DFT results

| Compound | Symmetry | System | Functional | Remark | Result |
|---|---|---|---|---|---|
| InGaBAs<sub>3</sub> | Cm | - | r2SCAN | - | lowest Γ-point phonon frequency excluding acoustic modes (imaginary reported as negative) 64.87 1/cm |
| Co<sub>2</sub>CuAl<sub>3</sub> | Cmmm | - | PBEsol | - | lowest Γ-point phonon frequency excluding acoustic modes (imaginary reported as negative) 86.69 1/cm |
| WP<sub>2</sub> | C2/m | +3% uniaxial strain along [100] | r2SCAN | - | lowest Γ-point phonon frequency excluding acoustic modes (imaginary reported as negative) 126.3 1/cm |
| Ca<sub>2</sub>ZnAl | Cmcm | - | HSE06 | - | lowest Γ-point phonon frequency excluding acoustic modes (imaginary reported as negative) 81.15 1/cm |
| Si2Ge3C | Imm2 | at 10 GPa | SevenNet-0 (machine-learned potential) | doubtful: it relaxed to a cell whose proportions differ from the given one's by over 8% | lowest Γ-point phonon frequency excluding acoustic modes (imaginary reported as negative) 89.49 1/cm |
| YZn<sub>3</sub>Ru<sub>2</sub> | Cmmm | - | PET-OMat-S (machine-learned potential) | - | lowest Γ-point phonon frequency excluding acoustic modes (imaginary reported as negative) 24.98 1/cm |
| PbSnSSe | R3m | at 4.5 GPa | PBEsol | - | lowest Γ-point phonon frequency excluding acoustic modes (imaginary reported as negative) 75.20 1/cm |
| Au<sub>2</sub>AgIn<sub>2</sub>Sn | P-4m2 | -0.75% biaxial strain in the (001) plane | r2SCAN | - | lowest Γ-point phonon frequency excluding acoustic modes (imaginary reported as negative) 38.44 1/cm |
| YCo<sub>2</sub>Zn | R3m | - | PET-OMat-S (machine-learned potential) | - | lowest Γ-point phonon frequency excluding acoustic modes (imaginary reported as negative) 108.6 1/cm |
| AgCoP | P4/nmm | - | PET-OMat-S (machine-learned potential) | - | lowest Γ-point phonon frequency excluding acoustic modes (imaginary reported as negative) 72.44 1/cm |
| ordered Sn<sub>0.375</sub>Si<sub>0.125</sub>Ge<sub>0.5</sub> | Cm | +1.5% uniaxial strain along [001] | r2SCAN | - | lowest Γ-point phonon frequency excluding acoustic modes (imaginary reported as negative) 40.75 1/cm |
| TaSnSe2 | P-6m2 | - | HSE06 | - | lowest Γ-point phonon frequency excluding acoustic modes (imaginary reported as negative) 32.13 1/cm |
| In<sub>3</sub>NbTe<sub>2</sub> | I4/mmm | on the lattice of In3SbTe2 | PBEsol | - | lowest Γ-point phonon frequency excluding acoustic modes (imaginary reported as negative) -66.43 1/cm |
| Sr<sub>2</sub>SI<sub>2</sub> | R-3m | - | vdW-DF3-opt2 | - | lowest Γ-point phonon frequency excluding acoustic modes (imaginary reported as negative) 47.11 1/cm |
| ZnIn2SiO6 | R3 | - | MACE-MPA-0 (machine-learned potential) | - | lowest Γ-point phonon frequency excluding acoustic modes (imaginary reported as negative) 88.21 1/cm |
| ScCu2GaO4 | P-3m1 | - | r²SCAN+D3(BJ)-ATM | - | lowest Γ-point phonon frequency excluding acoustic modes (imaginary reported as negative) 51.48 1/cm; ⟨ε<sub>∞</sub>⟩ 5.540; directionally averaged long-wavelength refractive index 2.354 |
| Hf6CdAg5 | Cmm2 | - | PET-OMat-S (machine-learned potential) | - | lowest Γ-point phonon frequency excluding acoustic modes (imaginary reported as negative) 53.52 1/cm |
| AlRhF<sub>6</sub> | R-3 | -1.5% uniaxial strain along [1-100] | r2SCAN | - | lowest Γ-point phonon frequency excluding acoustic modes (imaginary reported as negative) 173.9 1/cm; ⟨ε<sub>∞</sub>⟩ 2.701; directionally averaged long-wavelength refractive index 1.644 |
| orthorhombic LaLuO<sub>3</sub> | - | +2% uniaxial strain along [100], other dimensions held | PBEsol | - | lowest Γ-point phonon frequency excluding acoustic modes (imaginary reported as negative) 70.64 1/cm; ⟨ε<sub>∞</sub>⟩ 4.762; directionally averaged long-wavelength refractive index 2.182 |
| TiSiC<sub>2</sub> | R3m | +2% biaxial strain in the (0001) plane, other dimensions held | PBEsol | - | lowest Γ-point phonon frequency excluding acoustic modes (imaginary reported as negative) 85.57 1/cm |
| Sr<sub>2</sub>Ir<sub>2</sub>GaGe | P4mm | - | PBEsol | - | lowest Γ-point phonon frequency excluding acoustic modes (imaginary reported as negative) 98.28 1/cm |
| H<sub>2</sub>InCl<sub>5</sub> | P1 | on the lattice of H2GaCl5 | rVV10 | - | lowest Γ-point phonon frequency excluding acoustic modes (imaginary reported as negative) 54.68 1/cm |
| RuAu3 | Cmmm | - | PBEsol | - | lowest Γ-point phonon frequency excluding acoustic modes (imaginary reported as negative) 46.99 1/cm |
| Cd3Hg2S4Te | Imm2 | at 1 GPa | PET-MAD-S 1.6 (machine-learned potential) | - | lowest Γ-point phonon frequency excluding acoustic modes (imaginary reported as negative) 20.89 1/cm |